HSE06 hybrid DFT run on dangling bond of Ge3≡Ge• type near the Ge(001)/HfO2 interface, 0.7 Å into the Ge from interface 2, the lower (001) face of Ge against HfO2, total charge 0, reaction: Ge• + H2 → Ge-H + H (remark: one path at one site in one model; the released atom ends up bonded, not free; an end point may not be fully relaxed; may include a change elsewhere in the stack; the path dips below its start; not checked against measurements) finished: EIS − E(DB⁰) − E(H2, gas) = 0.47 eV
LC-ωPBE run on gallium dangling bond back-bonded to three nitrogen atoms near the interface of Si3N4 with the (1-100) surface of GaN, 0.7 Å into the GaN from interface 1, total charge 0, reaction: Ga• + H2 → Ga-H + H (remark: one path at one site in one model; not checked against measurements) finished: EIS − E(DB⁰) − E(H2, gas) = 0.56 eV, ΔE_rxn (separated reactants → separated products) = 1.31 eV
RPBE run on a Si dangling bond (backed by two Si and one O) near the interface of HfO2/SiO2 on Si(001) (model 2), 0.5 Å into the Si from interface 4, the lower (001) face of Si against SiO2, total charge 0, reaction: Si• + H2 → Si-H + H (remark: one path at one site in one model; the released atom ends up bonded, not free; the same calculation in HSE06 missed its lab check) finished: EIS − E(DB⁰) − E(H2, gas) = 0.10 eV, saddle-point energy relative to the neutral dangling bond and H2 at infinite separation = 1.05 eV, energy of the reaction-path end point relative to the neutral dangling bond and H2 at infinite separation = 0.15 eV, ΔE_rxn (separated reactants → separated products) = 1.08 eV
HISS run on C dangling bond back-bonded to three Si atoms near the interface of SiO2 on the polar faces of 4H-SiC (model 4), 0.8 Å into the 4H-SiC from interface 2, the C face, (000-1), of 4H-SiC against SiO2, total charge 0, reaction: C• + H2 → C-H + H (remark: one path at one site in one model; the same calculation in HSE06 missed its lab check) finished: EIS − E(DB⁰) − E(H2, gas) = 0.27 eV, saddle-point energy relative to the neutral dangling bond and H2 at infinite separation = 0.95 eV, energy of the reaction-path end point relative to the neutral dangling bond and H2 at infinite separation = 0.24 eV, ΔE_rxn (separated reactants → separated products) = 0.08 eV
LC-ωPBE run on Si dangling bond back-bonded to three O atoms near the Si(001)/SiO2 interface, model 4, 3.8 Å into the amorphous SiO2 from interface 1, total charge 0, reaction: Si• + H2 → Si-H + H (remark: one path at one site in one model; the same calculation in HSE06 missed its lab check) finished: EIS − E(DB⁰) − E(H2, gas) = 0.20 eV, saddle-point energy relative to the neutral dangling bond and H2 at infinite separation = 0.63 eV, energy of the reaction-path end point relative to the neutral dangling bond and H2 at infinite separation = 0.37 eV, ΔE_rxn (separated reactants → separated products) = 0.23 eV
HISS run on Si dangling-bond defect of the N_2O≡Si type near the interface of Si4O5N2 on Si(001), 1.9 Å into the amorphous Si4O5N2 from interface 1, total charge 0, reaction: Si• + H2 → Si-H + H (remark: one path at one site in one model; not checked against measurements) finished: EIS − E(DB⁰) − E(H2, gas) = -0.02 eV, saddle-point energy relative to the neutral dangling bond and H2 at infinite separation = 0.60 eV, energy of the reaction-path end point relative to the neutral dangling bond and H2 at infinite separation = 0.35 eV, ΔE_rxn (separated reactants → separated products) = 0.35 eV
r2SCAN+rVV10 run on a Si dangling bond (backed by two Si and one Ge) near the interface of SiO2 on Si0.5Ge0.5(001) strained to Si, 0.8 Å into the Si0.5Ge0.5 from interface 2, total charge 0, reaction: Si• + H2 → Si-H + H (remark: one path at one site in one model; the released atom ends up bonded, not free; the same calculation in HSE06 missed its lab check) finished: EIS − E(DB⁰) − E(H2, gas) = 0.17 eV, saddle-point energy relative to the neutral dangling bond and H2 at infinite separation = 1.20 eV, ΔE_rxn (separated reactants → separated products) = 1.24 eV
r2SCAN+rVV10 run on Ge_2Si≡Ge• near SiO2 on relaxed Si0.25Ge0.75(001), 0.5 Å into the Si0.25Ge0.75 from interface 2, total charge 0, reaction: Ge• + H2 → Ge-H + H (remark: one path at one site in one model; the released atom ends up bonded, not free; the reactants have a lower arrangement; the same calculation in HSE06 missed its lab check) finished: EIS − E(DB⁰) − E(H2, gas) = 0.58 eV
HISS run on a Si dangling bond (backed by two Ge and one O) near the interface of HfO2/SiO2 on Si0.75Ge0.25(001) strained to Si, 0.4 Å into the Si0.75Ge0.25 from interface 4, the lower (001) face of Si0.75Ge0.25 against SiO2, total charge 0, reaction: Si• + H2 → Si-H + H (remark: one path at one site in one model; the released atom ends up bonded, not free; the same calculation in HSE06 missed its lab check) finished: EIS − E(DB⁰) − E(H2, gas) = -0.15 eV, saddle-point energy relative to the neutral dangling bond and H2 at infinite separation = 0.84 eV, ΔE_rxn (separated reactants → separated products) = 0.81 eV
r2SCAN+rVV10 run on a Ge dangling bond (backed by three Ge) near the interface of nitrided GeO2 on Ge(001), 0.9 Å into the Ge from interface 1, total charge 0, reaction: Ge• + H2 → Ge-H + H (remark: one path at one site in one model; the released atom ends up bonded, not free; an end point may not be fully relaxed; not checked against measurements) finished: EIS − E(DB⁰) − E(H2, gas) = 0.15 eV, ΔE_rxn (separated reactants → separated products) = 1.60 eV
r2SCAN+rVV10 run on dangling bond on an N atom bonded to two Si, near Si3N4/polar-Al0.25Ga0.75N interfaces, 5.5 Å into the amorphous Si3N4 from interface 1, the metal face, (0001), of Al0.25Ga0.75N against Si3N4, total charge 0, reaction: N• + H2 → N-H + H (remark: one path at one site in one model; the released atom ends up bonded, not free; the start is hardly a minimum; not checked against measurements) finished: EIS − E(DB⁰) − E(H2, gas) = 0.99 eV
r2SCAN+rVV10 run on SiO2 on Si0.75Ge0.25(110) strained to Si, Si dangling bond (backed by three Si, a centre of the Pb family) near the interface, 0.9 Å into the Si0.75Ge0.25 from interface 1, total charge 0, reaction: Si• + H2 → Si-H + H (remark: one path at one site in one model; the released atom ends up bonded, not free; the reactants have a lower arrangement; the same calculation in HSE06 missed its lab check) finished: EIS − E(DB⁰) − E(H2, gas) = 0.14 eV
HISS run on an N dangling bond (backed by three Ga) near the interface of SiO2 on the polar faces of GaN, 0.8 Å into the GaN from interface 2, the N face, (000-1), of GaN against SiO2, total charge 0, reaction: N• + H2 → N-H + H (remark: one path at one site in one model; the reactants have a lower arrangement; not checked against measurements) finished: EIS − E(DB⁰) − E(H2, gas) = 0.58 eV
HSE06 hybrid DFT run on dangling bond of Si3≡Si• type near the Si(001)/Si2N2O interface, 1.0 Å into the Si from interface 2, total charge 0, reaction: Si• + H2 → Si-H + H (remark: one path at one site in one model; the released atom ends up bonded, not free; an end point may not be fully relaxed; this method missed its lab check) finished: EIS − E(DB⁰) − E(H2, gas) = 0.63 eV, saddle-point energy relative to the neutral dangling bond and H2 at infinite separation = 1.46 eV, ΔE_rxn (separated reactants → separated products) = 1.24 eV
LC-ωPBE run on dangling bond of Ge3≡Ge• type near the Ge(001)/SiO2 interface, 1.1 Å into the Ge from interface 2, total charge 0, reaction: Ge• + H2 → Ge-H + H (remark: one path at one site in one model; not checked against measurements) finished: EIS − E(DB⁰) − E(H2, gas) = -0.01 eV, saddle-point energy relative to the neutral dangling bond and H2 at infinite separation = 1.27 eV, energy of the reaction-path end point relative to the neutral dangling bond and H2 at infinite separation = 1.18 eV, ΔE_rxn (separated reactants → separated products) = 1.18 eV
HISS run on N dangling bond bonded to three Ga in the Al2SiO5/GaN(0001) interfacial region, 1.0 Å into the GaN from interface 2, the N face, (000-1), of GaN against Al2SiO5, total charge 0, reaction: N• + H2 → N-H + H (remark: one path at one site in one model; not checked against measurements) finished: EIS − E(DB⁰) − E(H2, gas) = 0.14 eV, saddle-point energy relative to the neutral dangling bond and H2 at infinite separation = 0.48 eV, energy of the reaction-path end point relative to the neutral dangling bond and H2 at infinite separation = -0.28 eV, ΔE_rxn (separated reactants → separated products) = -0.35 eV